According to hybrid DFT (HSE06), an O dopant on a Cl site (O<sub>Cl</sub>) in LuLiRb<sub>2</sub>Cl<sub>6</sub> in Fm-3m (on 1 of 24 sublattice sites) has a calculated widest gap in the density of states around E<sub>F</sub> of 3.747 eV, a calculated highest occupied to lowest unoccupied eigenvalue gap of 2.963 eV, a net μ<sub>spin</sub> per cell of 1 Bohr magnetons and a maximum site-projected spin moment of 0.731 Bohr magnetons.

According to DFT (PBEsol), the Ga<sub>3</sub>PtRu<sub>2</sub>(100) surface in Cmmm (8.4 Å thick) has an E<sub>vac</sub> − E<sub>F</sub> of 4.91 eV.